compound, symmetry, case, functional, remark, result
HfSn4Se10, "P-3m1, no. 164", +1.5% (0001) biaxial strain, r2SCAN+D3(BJ), -, m_h* (harmonic average over directions) 0.704 m_e; strain energy 4.656 meV/atom; average of the two in-plane principal stresses (tension taken as positive) 1.901 GPa
Ag4AlGa3Se8, "C2, no. 5", -, DFT-r2SCAN, -, m_h* (harmonic average over directions) 0.306 m_e
BaBiSe2F, "P4/nmm, no. 129", +0.5% axial strain in the [110] direction, DFT-r2SCAN, doubtful: two programs disagree under PBEsol, m_h* (harmonic average over directions) 0.339 m_e
PbCdF4, "P4/mmm, no. 123", -, LAK, -, m_h* (harmonic average over directions) 2.275 m_e